Simulation summary

- Sn2ZrTiO6 [Pmm2]: hybrid DFT (HSE06) calculated band-gap energy 2.8 eV
- Ag4Na4SeSTe2 [I4mm, No. 107], (001)-plane biaxial strain: +3.6%, cell clamped out of plane: HSE06@PBE calculated direct gap E_g,dir 0.884 eV
- TiCo3O6 [R3]: DFT (PBEsol) maximum local spin moment 2.314 μB
- AgIrW2 [Pmm2, No. 25], P = 12 GPa: DFT (PBE) distance from iridium to the furthest atom in its first coordination sphere 2.819 Å, dilatation ΔV/V -4.014 %